Simulation summary

## tetragonal ClLaO
PBE results
minimum optical phonon frequency ω_min at the Γ point (imaginary modes negative): 100.5 cm^-1

## O5SbTa [#107]
CHGNet 0.3.0 (machine-learned potential) results
C44: 18.45 GPa
Poisson's ratio (Hill): 0.325

## TiCu [P-6m2], -2.4% biaxial strain in the (0001) plane, other dimensions held
PBEsol results
remark: without LO-TO splitting
ω_max(Γ): 270 cm^-1

## Cu3Ni3Sn2 [#6]
PET-OMat-S (machine-learned potential) results
remark: without LO-TO splitting
ω_max(Γ): 233 cm^-1